Relaxed structures from a DFT study of Ir(hfac) adsorbed on Ir(100)

They can include metastable forms and reference structures, such as a clean host or a free molecule. Learned potentials proposed many of the starting structures, and made any amorphous part.

A slab (C5F6HIr126O2), relaxed in rev-vdW-DF2 with the first 75 atoms held:
140
Lattice="13.643 0 0 0 13.643 0 0 0 25" pbc="T T F"
Ir 0 0 6
Ir 2.729 0 6
Ir 5.457 0 6
Ir 8.186 0 6
Ir 10.914 0 6
Ir 0 2.729 6
Ir 2.729 2.729 6
Ir 5.457 2.729 6
Ir 8.186 2.729 6
Ir 10.914 2.729 6
Ir 0 5.457 6
Ir 2.729 5.457 6
Ir 5.457 5.457 6
Ir 8.186 5.457 6
Ir 10.914 5.457 6
Ir 0 8.186 6
Ir 2.729 8.186 6
Ir 5.457 8.186 6
Ir 8.186 8.186 6
Ir 10.914 8.186 6
Ir 0 10.914 6
Ir 2.729 10.914 6
Ir 5.457 10.914 6
Ir 8.186 10.914 6
Ir 10.914 10.914 6
Ir 1.364 1.364 7.929
Ir 4.093 1.364 7.929
Ir 6.822 1.364 7.929
Ir 9.55 1.364 7.929
Ir 12.279 1.364 7.929
Ir 1.364 4.093 7.929
Ir 4.093 4.093 7.929
Ir 6.822 4.093 7.929
Ir 9.55 4.093 7.929
Ir 12.279 4.093 7.929
Ir 1.364 6.822 7.929
Ir 4.093 6.822 7.929
Ir 6.822 6.822 7.929
Ir 9.55 6.822 7.929
Ir 12.279 6.822 7.929
Ir 1.364 9.55 7.929
Ir 4.093 9.55 7.929
Ir 6.822 9.55 7.929
Ir 9.55 9.55 7.929
Ir 12.279 9.55 7.929
Ir 1.364 12.279 7.929
Ir 4.093 12.279 7.929
Ir 6.822 12.279 7.929
Ir 9.55 12.279 7.929
Ir 12.279 12.279 7.929
Ir 0 0 9.859
Ir 2.729 0 9.859
Ir 5.457 0 9.859
Ir 8.186 0 9.859
Ir 10.914 0 9.859
Ir 0 2.729 9.859
Ir 2.729 2.729 9.859
Ir 5.457 2.729 9.859
Ir 8.186 2.729 9.859
Ir 10.914 2.729 9.859
Ir 0 5.457 9.859
Ir 2.729 5.457 9.859
Ir 5.457 5.457 9.859
Ir 8.186 5.457 9.859
Ir 10.914 5.457 9.859
Ir 0 8.186 9.859
Ir 2.729 8.186 9.859
Ir 5.457 8.186 9.859
Ir 8.186 8.186 9.859
Ir 10.914 8.186 9.859
Ir 0 10.914 9.859
Ir 2.729 10.914 9.859
Ir 5.457 10.914 9.859
Ir 8.186 10.914 9.859
Ir 10.914 10.914 9.859
Ir 1.359 1.375 11.845
Ir 4.09 1.372 11.801
Ir 6.817 1.36 11.802
Ir 9.544 1.362 11.803
Ir 12.273 1.367 11.832
Ir 1.366 4.078 11.837
Ir 4.094 4.086 11.821
Ir 6.813 4.09 11.809
Ir 9.542 4.096 11.797
Ir 12.286 4.079 11.818
Ir 1.359 6.835 11.795
Ir 4.091 6.833 11.804
Ir 6.821 6.82 11.805
Ir 9.547 6.822 11.804
Ir 12.274 6.825 11.799
Ir 4.103 9.546 11.808
Ir 6.826 9.542 11.809
Ir 9.551 9.547 11.806
Ir 1.365 9.553 11.799
Ir 12.276 9.555 11.802
Ir 1.36 12.292 11.827
Ir 4.106 12.271 11.794
Ir 6.838 12.257 11.775
Ir 9.559 12.273 11.796
Ir 12.304 12.296 11.831
Ir 8.166 2.728 13.621
Ir 10.861 2.741 13.619
Ir 2.732 5.503 13.609
Ir 5.463 5.454 13.621
Ir 8.184 5.455 13.627
Ir 10.904 5.46 13.621
Ir 13.62 5.493 13.61
Ir -0.001 8.191 13.623
Ir 2.729 8.2 13.62
Ir 5.462 8.183 13.63
Ir 8.185 8.181 13.627
Ir 10.915 8.186 13.625
Ir 0 10.891 13.632
Ir 2.733 10.914 13.618
Ir 5.47 10.92 13.619
Ir 8.193 10.912 13.624
Ir 10.916 10.912 13.626
Ir 8.174 13.629 13.614
Ir 10.879 13.626 13.62
Ir 5.462 2.718 13.694
Ir 0.019 13.61 13.705
Ir 2.771 13.603 13.653
Ir 5.516 13.601 13.703
Ir 13.564 2.792 13.813
Ir 2.651 2.897 13.883
Ir 4.078 1.322 15.296
O 0.269 0.46 15.663
C 13.444 1.702 15.815
C 0.6 2.901 15.875
C 2.092 2.958 15.975
H 0.084 3.75 16.337
F 11.319 0.732 16.436
F 1.935 5.354 16.376
O 2.739 1.885 16.587
C 12.186 1.731 16.71
F 11.509 2.903 16.655
C 2.531 4.201 16.791
F 3.863 4.392 16.763
F 12.592 1.561 17.991
F 2.167 4.031 18.084

A slab (C5F6HIr126O2), relaxed in rev-vdW-DF2 with the first 75 atoms held:
140
Lattice="13.643 0 0 0 13.643 0 0 0 25" pbc="T T F"
Ir 0 0 6
Ir 2.729 0 6
Ir 5.457 0 6
Ir 8.186 0 6
Ir 10.914 0 6
Ir 0 2.729 6
Ir 2.729 2.729 6
Ir 5.457 2.729 6
Ir 8.186 2.729 6
Ir 10.914 2.729 6
Ir 0 5.457 6
Ir 2.729 5.457 6
Ir 5.457 5.457 6
Ir 8.186 5.457 6
Ir 10.914 5.457 6
Ir 0 8.186 6
Ir 2.729 8.186 6
Ir 5.457 8.186 6
Ir 8.186 8.186 6
Ir 10.914 8.186 6
Ir 0 10.914 6
Ir 2.729 10.914 6
Ir 5.457 10.914 6
Ir 8.186 10.914 6
Ir 10.914 10.914 6
Ir 1.364 1.364 7.929
Ir 4.093 1.364 7.929
Ir 6.822 1.364 7.929
Ir 9.55 1.364 7.929
Ir 12.279 1.364 7.929
Ir 1.364 4.093 7.929
Ir 4.093 4.093 7.929
Ir 6.822 4.093 7.929
Ir 9.55 4.093 7.929
Ir 12.279 4.093 7.929
Ir 1.364 6.822 7.929
Ir 4.093 6.822 7.929
Ir 6.822 6.822 7.929
Ir 9.55 6.822 7.929
Ir 12.279 6.822 7.929
Ir 1.364 9.55 7.929
Ir 4.093 9.55 7.929
Ir 6.822 9.55 7.929
Ir 9.55 9.55 7.929
Ir 12.279 9.55 7.929
Ir 1.364 12.279 7.929
Ir 4.093 12.279 7.929
Ir 6.822 12.279 7.929
Ir 9.55 12.279 7.929
Ir 12.279 12.279 7.929
Ir 0 0 9.859
Ir 2.729 0 9.859
Ir 5.457 0 9.859
Ir 8.186 0 9.859
Ir 10.914 0 9.859
Ir 0 2.729 9.859
Ir 2.729 2.729 9.859
Ir 5.457 2.729 9.859
Ir 8.186 2.729 9.859
Ir 10.914 2.729 9.859
Ir 0 5.457 9.859
Ir 2.729 5.457 9.859
Ir 5.457 5.457 9.859
Ir 8.186 5.457 9.859
Ir 10.914 5.457 9.859
Ir 0 8.186 9.859
Ir 2.729 8.186 9.859
Ir 5.457 8.186 9.859
Ir 8.186 8.186 9.859
Ir 10.914 8.186 9.859
Ir 0 10.914 9.859
Ir 2.729 10.914 9.859
Ir 5.457 10.914 9.859
Ir 8.186 10.914 9.859
Ir 10.914 10.914 9.859
Ir 1.365 1.37 11.818
Ir 4.081 1.371 11.849
Ir 6.82 1.363 11.8
Ir 9.545 1.364 11.796
Ir 12.29 1.373 11.831
Ir 1.358 4.085 11.818
Ir 4.083 4.087 11.821
Ir 6.825 4.104 11.802
Ir 9.544 4.096 11.805
Ir 12.294 4.102 11.827
Ir 1.364 6.822 11.799
Ir 4.108 6.829 11.783
Ir 6.827 6.824 11.806
Ir 9.547 6.824 11.803
Ir 12.274 6.824 11.794
Ir 1.365 9.542 11.807
Ir 4.097 9.544 11.802
Ir 6.823 9.548 11.807
Ir 9.549 9.549 11.806
Ir 12.276 9.547 11.799
Ir 1.371 12.278 11.834
Ir 4.091 12.283 11.813
Ir 6.823 12.27 11.796
Ir 9.555 12.277 11.801
Ir 12.284 12.271 11.813
Ir 8.187 -0.001 13.621
Ir 5.48 2.736 13.62
Ir 8.182 2.728 13.621
Ir 10.882 2.735 13.613
Ir 5.456 5.468 13.62
Ir 8.186 5.461 13.628
Ir 10.918 5.47 13.619
Ir 2.738 8.166 13.619
Ir 5.459 8.184 13.626
Ir 8.188 8.186 13.626
Ir 10.912 8.187 13.626
Ir 13.635 8.173 13.62
Ir 2.738 10.863 13.623
Ir 5.462 10.909 13.625
Ir 8.188 10.914 13.624
Ir 10.915 10.907 13.626
Ir 13.634 10.879 13.628
Ir 5.499 13.629 13.621
Ir 10.891 13.625 13.616
Ir 2.752 2.829 13.738
Ir 2.767 5.5 13.688
Ir 13.615 5.517 13.706
Ir 2.761 13.5 13.748
Ir 0.001 13.63 13.676
Ir 13.519 2.626 13.861
O 2.865 1.27 15.321
Ir 1.277 4.201 15.324
C 1.995 0.298 15.696
C 0.52 0.482 15.692
C 13.638 1.893 15.9
F 11.444 0.932 16.347
H 0.027 13.371 16.323
O 0.84 2.783 16.572
C 12.339 1.88 16.741
F 11.709 3.073 16.733
F 3.871 12.89 16.768
F 1.931 11.887 16.898
C 2.547 13.092 16.852
F 2.297 0.081 18.026
F 12.648 1.591 18.027

A slab (C5F6HIr126O2), relaxed in rev-vdW-DF2 with the first 75 atoms held:
140
Lattice="13.643 0 0 0 13.643 0 0 0 25" pbc="T T F"
Ir 0 0 6
Ir 2.729 0 6
Ir 5.457 0 6
Ir 8.186 0 6
Ir 10.914 0 6
Ir 0 2.729 6
Ir 2.729 2.729 6
Ir 5.457 2.729 6
Ir 8.186 2.729 6
Ir 10.914 2.729 6
Ir 0 5.457 6
Ir 2.729 5.457 6
Ir 5.457 5.457 6
Ir 8.186 5.457 6
Ir 10.914 5.457 6
Ir 0 8.186 6
Ir 2.729 8.186 6
Ir 5.457 8.186 6
Ir 8.186 8.186 6
Ir 10.914 8.186 6
Ir 0 10.914 6
Ir 2.729 10.914 6
Ir 5.457 10.914 6
Ir 8.186 10.914 6
Ir 10.914 10.914 6
Ir 1.364 1.364 7.929
Ir 4.093 1.364 7.929
Ir 6.822 1.364 7.929
Ir 9.55 1.364 7.929
Ir 12.279 1.364 7.929
Ir 1.364 4.093 7.929
Ir 4.093 4.093 7.929
Ir 6.822 4.093 7.929
Ir 9.55 4.093 7.929
Ir 12.279 4.093 7.929
Ir 1.364 6.822 7.929
Ir 4.093 6.822 7.929
Ir 6.822 6.822 7.929
Ir 9.55 6.822 7.929
Ir 12.279 6.822 7.929
Ir 1.364 9.55 7.929
Ir 4.093 9.55 7.929
Ir 6.822 9.55 7.929
Ir 9.55 9.55 7.929
Ir 12.279 9.55 7.929
Ir 1.364 12.279 7.929
Ir 4.093 12.279 7.929
Ir 6.822 12.279 7.929
Ir 9.55 12.279 7.929
Ir 12.279 12.279 7.929
Ir 0 0 9.859
Ir 2.729 0 9.859
Ir 5.457 0 9.859
Ir 8.186 0 9.859
Ir 10.914 0 9.859
Ir 0 2.729 9.859
Ir 2.729 2.729 9.859
Ir 5.457 2.729 9.859
Ir 8.186 2.729 9.859
Ir 10.914 2.729 9.859
Ir 0 5.457 9.859
Ir 2.729 5.457 9.859
Ir 5.457 5.457 9.859
Ir 8.186 5.457 9.859
Ir 10.914 5.457 9.859
Ir 0 8.186 9.859
Ir 2.729 8.186 9.859
Ir 5.457 8.186 9.859
Ir 8.186 8.186 9.859
Ir 10.914 8.186 9.859
Ir 0 10.914 9.859
Ir 2.729 10.914 9.859
Ir 5.457 10.914 9.859
Ir 8.186 10.914 9.859
Ir 10.914 10.914 9.859
Ir 1.369 1.362 11.804
Ir 4.093 1.381 11.805
Ir 6.821 1.361 11.805
Ir 9.547 1.367 11.805
Ir 12.281 1.371 11.808
Ir 1.367 4.077 11.837
Ir 4.104 4.103 11.812
Ir 6.828 4.096 11.805
Ir 9.56 4.091 11.81
Ir 12.293 4.08 11.831
Ir 1.366 6.82 11.808
Ir 4.098 6.829 11.811
Ir 6.826 6.823 11.807
Ir 9.554 6.819 11.809
Ir 12.283 6.814 11.809
Ir 6.824 9.548 11.806
Ir 9.549 9.547 11.809
Ir 12.276 9.545 11.803
Ir 1.369 9.55 11.816
Ir 4.103 9.564 11.824
Ir 1.347 12.258 11.795
Ir 4.08 12.292 11.81
Ir 6.816 12.268 11.811
Ir 9.547 12.27 11.809
Ir 12.276 12.277 11.812
Ir 8.182 0.004 13.621
Ir 5.491 2.732 13.623
Ir 8.195 2.733 13.629
Ir 10.913 2.727 13.637
Ir 0.007 5.457 13.639
Ir 2.733 5.481 13.624
Ir 5.467 5.465 13.628
Ir 8.19 5.457 13.628
Ir 10.921 5.454 13.629
Ir -0.001 8.177 13.629
Ir 2.729 8.19 13.629
Ir 5.466 8.195 13.631
Ir 8.188 8.184 13.628
Ir 10.917 8.182 13.627
Ir 8.172 10.908 13.628
Ir 10.91 10.904 13.63
Ir 13.638 10.889 13.623
Ir 2.703 13.641 13.641
Ir 10.891 13.638 13.616
Ir 5.493 0.023 13.665
Ir 0.055 2.683 13.747
Ir 2.777 2.756 13.687
Ir 2.735 10.914 13.704
Ir 5.445 10.927 13.736
Ir 13.537 13.615 13.658
O 1.135 0.37 15.246
Ir 4.069 12.398 15.361
C 0.966 1.745 15.525
C 2.309 2.389 15.769
H 2.214 3.399 16.187
C 3.416 1.67 16.402
O 3.641 0.429 16.517
F 12.512 1.248 16.617
C 0.05 1.879 16.76
F 4.402 3.839 16.857
F 13.449 3.182 17.033
F 5.676 2.077 17.085
C 4.418 2.535 17.21
F 0.662 1.346 17.852
F 4.074 2.463 18.52

A slab (C5F6HIr126O2), relaxed in rev-vdW-DF2 with the first 75 atoms held:
140
Lattice="13.643 0 0 0 13.643 0 0 0 25" pbc="T T F"
Ir 0 0 6
Ir 2.729 0 6
Ir 5.457 0 6
Ir 8.186 0 6
Ir 10.914 0 6
Ir 0 2.729 6
Ir 2.729 2.729 6
Ir 5.457 2.729 6
Ir 8.186 2.729 6
Ir 10.914 2.729 6
Ir 0 5.457 6
Ir 2.729 5.457 6
Ir 5.457 5.457 6
Ir 8.186 5.457 6
Ir 10.914 5.457 6
Ir 0 8.186 6
Ir 2.729 8.186 6
Ir 5.457 8.186 6
Ir 8.186 8.186 6
Ir 10.914 8.186 6
Ir 0 10.914 6
Ir 2.729 10.914 6
Ir 5.457 10.914 6
Ir 8.186 10.914 6
Ir 10.914 10.914 6
Ir 1.364 1.364 7.929
Ir 4.093 1.364 7.929
Ir 6.822 1.364 7.929
Ir 9.55 1.364 7.929
Ir 12.279 1.364 7.929
Ir 1.364 4.093 7.929
Ir 4.093 4.093 7.929
Ir 6.822 4.093 7.929
Ir 9.55 4.093 7.929
Ir 12.279 4.093 7.929
Ir 1.364 6.822 7.929
Ir 4.093 6.822 7.929
Ir 6.822 6.822 7.929
Ir 9.55 6.822 7.929
Ir 12.279 6.822 7.929
Ir 1.364 9.55 7.929
Ir 4.093 9.55 7.929
Ir 6.822 9.55 7.929
Ir 9.55 9.55 7.929
Ir 12.279 9.55 7.929
Ir 1.364 12.279 7.929
Ir 4.093 12.279 7.929
Ir 6.822 12.279 7.929
Ir 9.55 12.279 7.929
Ir 12.279 12.279 7.929
Ir 0 0 9.859
Ir 2.729 0 9.859
Ir 5.457 0 9.859
Ir 8.186 0 9.859
Ir 10.914 0 9.859
Ir 0 2.729 9.859
Ir 2.729 2.729 9.859
Ir 5.457 2.729 9.859
Ir 8.186 2.729 9.859
Ir 10.914 2.729 9.859
Ir 0 5.457 9.859
Ir 2.729 5.457 9.859
Ir 5.457 5.457 9.859
Ir 8.186 5.457 9.859
Ir 10.914 5.457 9.859
Ir 0 8.186 9.859
Ir 2.729 8.186 9.859
Ir 5.457 8.186 9.859
Ir 8.186 8.186 9.859
Ir 10.914 8.186 9.859
Ir 0 10.914 9.859
Ir 2.729 10.914 9.859
Ir 5.457 10.914 9.859
Ir 8.186 10.914 9.859
Ir 10.914 10.914 9.859
Ir 1.367 1.364 11.8
Ir 4.098 1.387 11.801
Ir 6.818 1.362 11.809
Ir 9.551 1.367 11.804
Ir 12.277 1.369 11.814
Ir 1.368 4.082 11.83
Ir 4.094 4.096 11.826
Ir 6.821 4.093 11.81
Ir 9.554 4.094 11.807
Ir 12.286 4.088 11.825
Ir 1.364 6.819 11.807
Ir 4.095 6.823 11.813
Ir 6.824 6.823 11.808
Ir 9.55 6.821 11.809
Ir 12.279 6.818 11.807
Ir 6.822 9.549 11.811
Ir 9.548 9.547 11.809
Ir 12.277 9.549 11.807
Ir 1.366 9.552 11.811
Ir 4.101 9.557 11.823
Ir 1.329 12.271 11.801
Ir 4.103 12.271 11.784
Ir 6.821 12.267 11.813
Ir 9.555 12.272 11.809
Ir 12.284 12.285 11.836
Ir 8.189 0.004 13.622
Ir 5.481 2.729 13.63
Ir 8.192 2.732 13.629
Ir 10.905 2.729 13.634
Ir 0.003 5.464 13.634
Ir 2.729 5.476 13.63
Ir 5.464 5.464 13.631
Ir 8.186 5.457 13.629
Ir 10.916 5.457 13.628
Ir -0.001 8.179 13.629
Ir 2.726 8.188 13.628
Ir 5.464 8.192 13.632
Ir 8.186 8.185 13.63
Ir 10.915 8.185 13.628
Ir 0.003 10.886 13.634
Ir 8.177 10.909 13.629
Ir 10.909 10.905 13.633
Ir 2.72 13.626 13.567
Ir 10.889 13.641 13.628
Ir 5.505 0.014 13.677
Ir 0.021 2.711 13.709
Ir 2.734 2.715 13.712
Ir 2.729 10.899 13.696
Ir 5.439 10.935 13.732
Ir 13.638 13.638 13.687
Ir 3.994 12.421 15.339
O 0.495 0.508 15.56
C 0.639 1.875 15.626
C 2.072 2.374 15.77
H 2.071 3.404 16.148
C 3.168 1.628 16.38
O 3.365 0.379 16.49
F 12.12 2.012 16.677
C 13.405 2.403 16.784
F 4.204 3.774 16.867
F 13.429 3.757 16.864
F 5.46 1.989 16.981
C 4.213 2.459 17.173
F 0.234 1.926 17.966
F 3.923 2.345 18.492
